Calculations on KRb3Te2Br8I4 in Pm with MN15 yield a computed bandgap energy of 3.85 eV.
Calculations on Sc2RhGeSi in C2/m, no. 12 with GGA-PBEsol yield a lowest optical phonon frequency at Γ (imaginary shown as negative) of 103.1 cm^-1.
With PET-OMat-S (machine-learned potential), we obtain for Ti2RhPtCuAgAl2 in I-4, no. 82 a ΔEf of -0.61 eV/atom.
With HSE, we obtain for a (100) slab of SrScPd2Al intermetallic in I-4m2, no. 119 (6.4 Å thick) a mean density of states in a window of roughly ±0.2 eV centred on EF of 0.523 states/eV per atom.
Calculations on a (11-20) slab of GaAl3BAs5 in R3m, no. 160 (5.8 Å thick) with HSEsol yield a valence band maximum below the vacuum level of 5.12 eV.
With r²SCAN, we obtain for a neutral O monovacancy (VO) in MnGa2O4 (manganese gallate) in I-4, no. 82 (35-site supercell) a mean radial shift ⟨Δr⟩ of the defect's first neighbours (negative if inward) of -0.144 angstrom and a maximum displacement of a host atom from its unrelaxed position of 0.348 angstrom.
With r²SCAN, we obtain for Mg3YLu2Ir2Au in Amm2, no. 38 a cell volume per atom of 20.4 Å³/atom.
With MS-PBEl, we obtain for Fe substituting for Ti in TiCr2 in Fd-3m (1 in 8) a mean density of states in a window of roughly ±0.4 eV centred on EF of 0.736 states/eV per atom, a spin polarisation near the Fermi level of 15.09 %, a net spin magnetisation per cell of 3.508 Bohr magnetons and a largest on-site spin moment of 2.806 Bohr magnetons.
With SCAN0, we obtain for KCrC4H4O10 in C2/m, no. 12 a computed maximum bandgap in the neighbourhood of the Fermi energy of 6.266 eV, a computed energy gap between occupied and unoccupied states of 6.266 eV and a largest on-site spin moment of 2.893 Bohr magnetons.
Calculations on a (001) slab of PtCu3Zn intermetallic in C2/m, no. 12 (16.5 Å thick) with HSE yield a work function of 4.16 eV.
Calculations on a P atom occupying a Hg lattice site (PHg) in stannite-type Cu2HgSnTe4 (1/4 substitution) with r²SCAN+D3(BJ)-ATM yield a ΔE_sub of 2.18 eV.
Calculations on a (110) slab of Ta4Ru3Al intermetallic in P4/mmm, no. 123 (4.2 Å thick) with HSEsol yield a work function of 4.45 eV.
With r²SCAN, we obtain for a Se atom occupying a Te lattice site (SeTe) (next to 2 Cd and 2 Hg) in cadmium mercury telluride (Cd3HgTe4) in P-4m2, no. 115 (doped with 6.25% selenium) a lattice constant a of 4.629 angstrom, a unit cell dimension c of 13.04 angstrom, a ⟨dNN⟩ (dopant site, 4-fold coordination) of 2.710 angstrom and a relative change in volume per atom of -1.136 %.
With MS1, we obtain for a La atom occupying an Y lattice site (LaY) (next to 6 Se) in Y4Se3S in Pm-3m, no. 221 (1/16 substitution) (remark: doubtful: the average over energy may be far from the value at the Fermi level itself, and can even change the other way) a mean density of states in a window of roughly ±0.4 eV centred on EF of 0.491 states/eV per atom.
Calculations on a (010) slab of magnesium beryllium telluride (MgBe2Te3) in Cc, no. 9 (18.9 Å thick) with GGA-PBEsol yield an electron affinity (EA) of 3.43 eV.
Calculations on a (10-10) slab of Ru2Ir intermetallic in P-3m1, no. 164 (4.7 Å thick) with DFT-LDA (remark: doubtful) yield a mean density of states in a window of roughly ±0.2 eV centred on EF of 1.331 states/eV per atom.
With HSE, we obtain for a Ni atom occupying a Ge lattice site (NiGe) in hafnium germanide (Hf2Ge) in I4/mcm, no. 140 (1/8 substitution) a mean density of states in a window of roughly ±0.4 eV centred on EF of 0.493 states/eV per atom.
With WC, we obtain for a Ga atom occupying an Al lattice site (GaAl) in Zr3RhCu2Al3 intermetallic in P-62m, no. 189 (doped with 16.7% gallium) a mean density of states in a window of roughly ±0.4 eV centred on EF of 0.764 states/eV per atom.
With r²SCAN, we obtain for a (110) film of MgMnAu2 (about 9 Å thick, with Zn for the outermost Mg) a largest on-site spin moment of 4.511 Bohr magnetons.
With SevenNet-0 (machine-learned potential), we obtain for Pt2Co5Rh3Ni6 in C2 a Voigt–Reuss–Hill shear modulus of 66.42 GPa, a Young's modulus (Voigt–Reuss–Hill average) of 181.0 GPa, a highest Gamma-point phonon wavenumber of the calculated cell of 270.7 cm^-1, an energy of mixing ΔE_mix (reference states: PtCo4Ni3 and PtRh4Ni3, both in space group Pmm2) of -1.493 meV per atom, a polycrystalline Poisson's ratio ν (Hill average) of 0.363 and a longitudinal acoustic velocity (polycrystalline average) of 5.207 km/s.
Calculations on hafnium titanium niobium nitride (Hf2TiNbN4) in R3m, no. 160 with GGA-PBEsol yield a cell volume per atom of 10.7 Å³/atom.
Calculations on Lu substituting for Sr in Sr2AlNbO6 in Fm-3m (1 in 8) with DSH (remark: doubtful) yield a net spin magnetisation per cell of 1 Bohr magnetons.
Calculations on a neutral Al monovacancy (VAl) (next to 4 Sb) in Al5AsSb4 in I-4, no. 82 (40-site supercell) with GGA-PBEsol (remark: doubtful: the moment doesn't fit the electron count, so bands are partly filled on this k-mesh) yield a net spin magnetisation per cell of 0.712 Bohr magnetons and a largest on-site spin moment of 0.054 Bohr magnetons.
With r²SCAN, we obtain for a neutral Zr monovacancy (VZr) (next to 4 Hf and 8 Zr) in HfZr6In intermetallic in P4/mmm, no. 123 (32-site supercell) a mean radial shift ⟨Δr⟩ of the defect's first neighbours (negative if inward) of -0.002 angstrom and a maximum displacement of a host atom from its unrelaxed position of 0.023 angstrom.
With HSE, we obtain for a (110) slab of BaCa4Zn intermetallic in P4/mmm, no. 123 (8.1 Å thick) a computed bandgap energy of 0.00 eV.
Calculations on a neutral S monovacancy (VS) (site 2 of 5) in Cd4Zn2S5Te in P3m1, no. 156 (36-site supercell) with r²SCAN yield a mean radial shift ⟨Δr⟩ of the defect's first neighbours (negative if inward) of -0.402 angstrom and a maximum displacement of a host atom from its unrelaxed position of 0.647 angstrom.
Calculations on the (100) surface of Cd2Hg2ZnSe5 in I-4m2 (8.5 Å film) with SG4 (remark: doubtful: it includes the strain energy of another functional's geometry) yield a γ_surf of 0.23 J/m2.
Calculations on a neutral B-on-S antisite defect (BS) (site 3 of 5) in Sr2B2S5 in P1, no. 1 (36-site supercell) with vdW-DF2 yield a net spin magnetisation per cell of 1 Bohr magnetons and a largest on-site spin moment of 0.180 Bohr magnetons.
Calculations on a Mn atom occupying a vanadium lattice site (Mn_V) (6-fold site) in Ta4V9 intermetallic in R-3m, no. 166 (1/36 substitution) with r²SCAN yield a ΔE_sub of -0.33 eV.
Calculations on V15Ru in Pm-3m with GGA-PBEsol yield a mean density of states in a window of roughly ±0.4 eV centred on EF of 1.433 states/eV per atom.
With vdW-DF3-opt2, we obtain for a Tl atom occupying an In lattice site (TlIn) (site 1 of 5) in Ca3In12Sn intermetallic in P4/mmm, no. 123 (1/24 substitution) a mean density of states in a window of roughly ±0.4 eV centred on EF of 0.496 states/eV per atom.
Calculations on MgZn5SSe5 in Cm, no. 8 with r²SCAN0 yield a computed maximum bandgap in the neighbourhood of the Fermi energy of 3.708 eV and a computed energy gap between occupied and unoccupied states of 3.708 eV.